First-principles data

With HSE06+D3(BJ), we obtain for monoclinic KrF3 [P2_1/c] (at a pressure of 1 GPa) (remark: without LO-TO splitting) a highest optical phonon frequency at Γ of 614 cm^-1. Calculations on orthorhombic Ba4AgYO6 [Cmcm] (at a pressure of 20 GPa) with DFT (r2SCAN) yield a volume of 16 Å³ per atom. With rVV10, we obtain for monoclinic C6Br6 [P2_1/c] (-0.75% (100) biaxial strain) a calculated Eg (direct) of 2.146 eV. Calculations on ZrTiGe [P-62m] (at 5 GPa) with vdW-DF2 yield a volume of 19 Å³ per atom. With DFT-PBEsol, we obtain for CaSe [Pm-3m] an effective mass of electrons of 0.45 m₀. Calculations on monoclinic RbAlP [C2/m] with PET-MAD-S 1.6 (machine-learned potential) yield a G_VRH of 21.50 GPa, a VRH Young's modulus of 52.86 GPa, a Poisson's ratio from the Hill-averaged bulk and shear moduli of 0.229, a polycrystalline longitudinal elastic wave velocity vl of 4.478 km/s, a transverse acoustic velocity vT in polycrystalline form of 2.654 km/s and a Debye temperature derived from elastic moduli of 295.4 K. With SCAN, we obtain for tetragonal calcium titanium oxide perovskite (uniaxial strain ε = -0.75% along [001]) a calculated Eg (direct) of 2.766 eV. As measured, unstrained CaTiO3 (orthorhombic perovskite, Pnma) has a smallest direct gap of 3.5 eV (Gamma-Gamma, approximate). Calculations on trigonal RbAgSiCl6 [P312] (at a pressure of 2 GPa) with hybrid DFT (HSE06) yield a calculated electronic band gap of 4.3 eV. With SevenNet-0 (machine-learned potential), we obtain for VMo3 [Fm-3m] a formation energy of -0.1 eV/atom. Calculations on tetragonal ordered FrNa0.5Li0.5Te [P-4m2] with DFT-PBEsol yield a hole conductivity effective mass (directional harmonic mean) of 0.743 m₀, a G_VRH of 8.23 GPa, a VRH Young's modulus of 21.26 GPa, an elastic modulus C11 of 29.06 GPa and an elastic modulus C12 of 9.18 GPa. With PET-MAD-S 1.6 (machine-learned potential), we obtain for monoclinic ordered Sc3P2Se0.5S0.5 [C2] a formation energy of -1.8 eV/atom. Calculations on hexagonal Zr6AuBi2 [P-62m] with LAK yield an electronic DOS in a window of about ±0.2 eV centered on the Fermi energy of 0.575 states/eV per atom.